Simulation summary

We ran HSE12 on a neutral O_i center in copper sulphate in P-42c (24-atom cell) and found that its total magnetization of the cell is 4 μB and its largest local magnetic moment (spin contribution) is 0.809 μB. When a Se_Br center in KSrBr3 in R-3 (16.7% Se) is calculated with r2SCAN+D4, the total magnetization of the cell is 1 μB and the largest local magnetic moment (spin contribution) is 0.519 μB.